1. rhombohedral Co2Ni2Ga [R-3m, #166]: DFT-r2SCAN real permittivity ε′ at 633 nm -7.8, dielectric loss factor ε″ at 633 nm wavelength 20
2. ScZrMnNi3 [R3m]: DFT-r2SCAN magnetization M 0.51 μB/atom